Simulation summary

rhombohedral CdMgS₅Zn₃ in R3m, (112̄0) facet, slab thickness = 7.7 Å; r2SCAN; electron affinity 3.30 eV
hexagonal La₂O₃ in P3̄m1, (0001) facet, slab thickness = 6.0 Å; r2SCAN; electron affinity 1.39 eV [measured: La2O3 (P-3m1): electron affinity 1.9 eV]
tetragonal S₂Sn in I4̄2d, (110) facet, slab thickness = 13.6 Å; r2SCAN; electron affinity 4.86 eV [measured: S2Sn (P-3m1): electron affinity 4.16 eV (single crystal, 300 K, slight surface contamination, possible band bending, XPS and IPES)]
rhombohedral AlAs₂In₄P₃ in R3m, (112̄0) facet, slab thickness = 8.3 Å; PBE; electron affinity 3.90 eV
zinc-blende CdS in F4̄3m, (110) facet, slab thickness = 8.2 Å; r2SCAN; electron affinity 4.17 eV [measured: CdS (P63mc): electron affinity 4.5 eV (n-type)]
BiSbTe₃, isolated sheet; PBEsol+D3; electron affinity 4.37 eV
cubic GeMg₂, (111) facet, slab thickness = 3.7 Å; PBE; electron affinity 2.91 eV
low quartz (O₂Si), (0001) facet, slab thickness = 7.3 Å; TPSS; electron affinity 4.50 eV [measured: O2Si (amorphous): electron affinity 0.9 eV (298 K)]
As2Sb2SeTe5, sheet; PBEsol+D3(BJ) (remark: doubtful); electron affinity 4.29 eV
4H-Ge, (0001) facet, slab thickness 13.1 Å, H-passivated; r2SCAN; electron affinity 3.98 eV
BiSb in R3m, (11-20) surface, 11.2 Å film; PBE; electron affinity 4.27 eV
tetragonal Al₃As₄Ga₂P in I4̄m2, (100) facet, slab thickness = 4.0 Å; PBEsol; electron affinity 3.81 eV
zinc-blende CdTe in F4̄3m, (110) facet, slab thickness = 7.0 Å; revPBE; electron affinity 3.68 eV [measured: CdTe (zinc blende, F-43m): electron affinity 4.28 eV (300 K)]
monoclinic GeHfO₇Y₂ in Cm, (010) facet, slab thickness = 13.9 Å; PBEsol; electron affinity 2.00 eV
tetragonal InN₂Sc in P4/mmm, (110) facet, slab thickness = 9.1 Å; rSCAN; electron affinity 3.53 eV
trigonal Al₂AsInSb₂ in P3m1, (112̄0) facet, slab thickness = 4.4 Å; r2SCAN; electron affinity 3.64 eV
monoclinic Cl₂N₂TiZr in P2/m, isolated sheet, layer number N = 1; LDA; electron affinity 5.94 eV
alpha-H₂Mg, (001) facet, slab thickness = 9.0 Å; r2SCAN; electron affinity 1.75 eV
rhombohedral AgCl₂Li in R3̄m, (101̄0) facet, slab thickness = 5.4 Å; PBE; electron affinity 3.49 eV
zinc-blende AlAs, (110) facet, slab thickness = 8.0 Å; MS2; electron affinity 4.17 eV [measured: AlAs (F-43m): electron affinity 3.5 eV (approximate value)]
BiSbS3, sheet; PBE; electron affinity 5.28 eV
CdO, thin film exposing the (001) face, thickness ~12 Å, Mg replacing the outermost Cd atoms; HSE06; electron affinity 4.12 eV
rhombohedral AlGaP₂ in R3m, (112̄0) facet, slab thickness = 7.7 Å; PBE; electron affinity 4.37 eV
Sc3InAlN5 in Imm2, (010) surface, 9.0 Å film; r2SCAN; electron affinity 2.75 eV